Computed values

When a •Ge≡Si3 dangling-bond center close to the SiO2/relaxed Si0.75Ge0.25(001) interface (in the Si0.75Ge0.25, 0.6 Å away from interface 2) is calculated with TASK (remark: one site in one model; one charge is only metastable; the same calculation in HSE06 failed its lab check on Si and SiC), the (+1/0) charge transition level above the VBM of Si0.75Ge0.25 is -0.87 eV.